Crystal & System & Theory & Remark & I$_{IR}$ per cell (E ⊥ surface) [km/mol] \\
\hline
α-cristobalite SiO$_2$(101) surface with 4.9 single silanol groups per nm² & band of the O-H stretch of weakly hydrogen-bonded OH bonded to Si (the lower in wavenumber of 2 such; 2 modes per cell) at the reacting site before the step O-H* + Mo(NMe2)4 → O-Mo(NMe2)3* + HNMe2, 1.6 nm² surface cell & GGA-PBEsol & not checked against measurements & 29 \\